Task: estimate the HSE06 result for CsCdCrCl6 (P312).
Answer: calculated least direct gap 4.23 eV

Q: What does r2SCAN+rVV10 give for C6H10N18O4 (P2_1/c)?
A: The energy of formation is 0.1 eV per atom.

Q: What does r²SCAN give for VW6Cr (Cmmm)?
A: The plasma frequency is 6.31 eV, the rms Fermi velocity is 7.45 ×10⁵ m/s, the resistivity times mean free path is 9.70 ×10⁻¹⁶ Ω m², the lowest plasma frequency is 6.13 eV, the highest plasma frequency is 6.47 eV and the resistivity times mean free path along best axis is 9.60 ×10⁻¹⁶ Ω m².

Q: What does r2SCAN+rVV10 give for CsBeMnSe3 (Cmcm)?
A: The states at the Fermi level per eV per atom of its element (Mn 3d) is 0.56 and the states at the Fermi level per eV per atom of its element (Se 4p) is 0.48.

Task: estimate the r2SCAN+U+rVV10 result for Pb2MnO2Cl2 (C2/m).
Answer: electron mass (at 10° from a) 0.30 m_e, electron mass (along b) 0.52 m_e and electron mass (at 10° from the normal to the ab plane) 1.0 m_e

Task: estimate the r2SCAN+rVV10 shifted to the HSE06 gap result for SrAl2Sb2 (R-3m).
Answer: refractive index at 589 nm (across c) 4.20 and refractive index at 589 nm (along c) 4.39

Task: estimate the r²SCAN result for YAu3 (Pm-3n).
Answer: electrons per atom (filled shells, Y 4d) 2.3, band centre from the Fermi level (filled shells, Y 4d) -3.33 eV, electrons per atom (filled shells, Au 5d) 9.6 and band centre from the Fermi level (filled shells, Au 5d) -4.90 eV

Q: What does r²SCAN give for CrMn2Fe5 (I4/mmm)?
A: The electrons per atom (filled shells, Cr 3d) is 5.0, the band centre from the Fermi level (filled shells, Cr 3d) is -3.22 eV, the electrons per atom (filled shells, Mn 3d) is 5.8, the band centre from the Fermi level (filled shells, Mn 3d) is -1.86 eV, the electrons per atom (filled shells, Fe 3d) is 6.7 and the band centre from the Fermi level (filled shells, Fe 3d) is -2.55 eV.